At the r2SCAN level, LaEuRu4Si4 (P4/mmm) shows a mean atoms-in-molecules (AIM) basin volume for La of 20.4 Å3, a mean atoms-in-molecules (AIM) basin volume for Eu of 18.1 Å3, a mean atoms-in-molecules (AIM) basin volume for Ru of 19.6 Å3 and a mean atoms-in-molecules (AIM) basin volume for Si of 14.9 Å3. At the r2SCAN level, Ni4Hf4Si7 (I4/mmm, No. 139) shows an ε″ (interband, 0.5 eV) of 58, an ε″ (interband, 0.75 eV) of 43, an ε″ (interband, 1 eV) of 34, an ε″ (interband, 1.25 eV) of 25, an ε″ (interband, 1.5 eV) of 23 and an ε″ (interband, 2 eV) of 18.